Computed values

1. ZnO [F$\bar{4}$3m], (110) slab, slab thickness = 6.4 Å: HSE06@PBE VBM depth below vacuum 7.42 eV [lab value: ZnO (P63mc): ionisation energy = 7.82 eV (photoemission threshold)]
2. corundum-type Ti2O3 [R-3c], (0001) surface, 7.0 Å film: DFT (PBEsol) specific surface energy 1.85 J/m2
3. ordered In$_{0.75}$Ga$_{0.25}$Se [Pm]: PBE+D3 (remark: doubtful: it includes the strain energy of another functional's geometry) E$_{form}$ -0.54 eV atom⁻¹
4. In$_{2}$GaSbAs$_{2}$ [P3m1], Hg substitutional on Ga (next to 3 As and 1 Sb), substituted fraction x = 1/6: r2SCAN meta-GGA energy of substitution 0.85 eV